Calculated properties

## Ag3Zn4F12 in Im-3
r2SCAN results
total magnetic moment per atom: 0.1 μB per atom

## FeCo2 in Cmmm
r2SCAN results
total magnetic moment per atom: 2.2 μB per atom

## NiPt in P2/m
r2SCAN results
total magnetic moment per atom: 0.0 μB per atom
experimental value: NiPt (disordered, Fm-3m): saturation moment per atom = 0.25 μB (disordered, vibrating sample magnetometer)

## YMnSi in Pnma
r2SCAN results
total magnetic moment per atom: 0.0 μB per atom

## Sr3CaMn2FeO10 in I4mm
r2SCAN+U results
total magnetic moment per atom: 0.6 μB per atom

## Sc4AuC2As in P-6m2
r2SCAN results
total magnetic moment per atom: 0.0 μB per atom

## CeNiAsH2 in P63/mmc
r2SCAN results
total magnetic moment per atom: 0.0 μB per atom

## K5MnH8 in Cmmm
r2SCAN results
total magnetic moment per atom: 0.0 μB per atom